First-principles data

SrMgInAg (I4/mmm) | MACE-MPA-0 (machine-learned potential) | highest zone-centre vibration of the computed cell: 175.9 cm⁻¹
Hf₄CN₃ (Pm-3m), B-for-C substitution, 1 in 4 | r²SCAN | lattice constant a: 4.552 Å | mean distance from the doped site to its 6 nearest neighbours: 2.282 Å | change in volume per atom: 0.683 %
alpha-Ta₂C, N-for-C substitution, 1 in 9 | GGA-PBEsol | density of states within about 0.4 eV of the Fermi level: 0.283 states/eV per atom
MoSn₂S₆ (R-3) | rev-vdW-DF2 | formation energy: -0.5 eV per atom
LaNi₂Si₂ (Fmmm) | PET-OMat-S (machine-learned potential) | volume: 16 Å³ per atom
InGaSeTe (P-6m2), under -0.5% of biaxial strain in the (0001) plane (on the ordered crystal's own axes) | PBE+D3(BJ) | lattice constant a: 4.024 Å | lattice constant c: 16.74 Å
ScTaMnCo (P4mm) | SevenNet-0 (machine-learned potential) | formation energy: -0.3 eV per atom
ZrNbO₄ (P-4m2) | LAK (remark: doubtful) | density of states within about 0.4 eV of the Fermi level: 0.505 states/eV per atom
AlBP₂ (R3m), neutral B monovacancy, 28-atom cell | GGA-PBEsol (remark: doubtful) | calculated widest gap near the Fermi level: 0.798 eV | calculated gap between filled and empty levels: 0.000 eV
Cd₆S₅Se (P3m1) | GGA-PBEsol | lattice constant a: 4.156 Å | lattice constant c: 20.35 Å
9R-ZnS (R3m) | DFT-LDA | calculated smallest direct gap: 2.177 eV [observed: ZnS (sphalerite, F-43m): band gap 3.6 eV]
NaPSe₂ (C2/m), neutral P antisite on the Se site (4-fold site), 32-atom cell | r²SCAN | net spin moment of the cell: 1 μB | largest spin moment on one atom: 0.164 μB
Cd₂Hg₂SSe₃ (Pm) | GGA-PBEsol | volume: 28 Å³ per atom
(001) TaSi₂ surface (I4/mmm), 8.2 Å film | GGA-PBEsol | surface energy: 2.2 J/m²
WSiC₂ (P3m1) | r²SCAN | density of states within about 0.2 eV of the Fermi level: 0.254 states/eV per atom | mean Fermi velocity: 4.810 10⁵ m/s
HfSSe (P3m1), Cl substituting for Se (site 1 of 4), 8.33% Cl | PBE+D3(BJ) | calculated gap between filled and empty levels: 0.000 eV
NaLiHfWO₆ (R3) | GGA-PBE | density: 6.846 g/cm³ | mean distance to the nearest neighbour: 2.004 Å | lattice constant a: 5.448 Å | lattice constant c: 13.82 Å | mean distance from Li to its 3 nearest neighbours: 2.182 Å | mean distance from Na to its 3 nearest neighbours: 2.317 Å
Pt3Ni3Ge2Si (Pm) | GGA-PBE | volume: 14 Å³ per atom
Ga6As2SbP3 (Cm) | B3LYP+D3(BJ)-ATM (remark: doubtful: it includes the strain energy of another functional's geometry) | energy of mixing from Ga3AsSb2 and Ga3AsP2 in the Cmc21 structure: 26.06 meV/atom
HfTi₂Nb₂N₅ (C2/m) | GGA-PBEsol | lattice constant a: 10.16 Å | lattice constant b: 3.062 Å | lattice constant c: 7.547 Å
YAl₃N₄ (I4/mmm) | DFT-LDA | volume: 10 Å³ per atom
(010) In₃GaAlP₅ surface (Imm2), 6.0 Å film | rev-vdW-DF2 | ionization potential: 5.4 eV
MgCd₃Se₂Te₂ (Pm), neutral Mg monovacancy, 32-atom cell, from the pure elements | PET-OMAD-S+D3(BJ) (machine-learned potential) | formation energy: 3.2 eV
(110) Na₃Cu₂F₅ surface (I4/mmm), 9.5 Å film | PBE+U+D3(BJ) (remark: doubtful: it includes the strain energy of another functional's geometry) | surface energy: 0.6 J/m²
ordered In₀.₄Ga₀.₆As (Cm), Pb-for-In substitution (site 1 of 2), 1 in 6 | GGA-PBEsol (remark: doubtful) | substitution energy: 1.1 eV
(001) Li₂PtF₆ surface (P4₂/mnm), 9.2 Å film | rSCAN (remark: doubtful: it includes the strain energy of another functional's geometry) | surface energy: 0.4 J/m²
ordered Cs₀.₅Rb₀.₅F (P4/mmm) | GGA-PBEsol | density: 4.355 g/cm³ | mean distance to the nearest neighbour: 2.899 Å | mean distance from Rb to its 6 nearest neighbours: 2.902 Å | mean distance from Cs to its 6 nearest neighbours: 2.902 Å
TiIrO₄ (Pmmm), F-for-O substitution (next to 1 Ir and 2 Ti), 1 in 16 | GGA-PBE | substitution energy: -0.4 eV
(10-10) MoAl₅ surface (P6₃22), 8.5 Å film | r²SCAN (remark: doubtful: it includes the strain energy of another functional's geometry) | surface energy: 2.1 J/m²
(111) CaF2-type CoSi₂ surface, 15.3 Å film | GGA-PBE (remark: doubtful: it includes the strain energy of another functional's geometry) | surface energy: 1.4 J/m²
TiNb2CN2 (Imm2), (010) surface, 8.7 Å film | optB88-vdW | work function: 3.3 eV
(110) zinc blende AlAs surface (F-43m), 4.1 Å film | GGA-PBE | calculated band gap: 1.9 eV [observed: bulk AlAs (cubic, F-43m): band gap 2.16 eV (indirect)]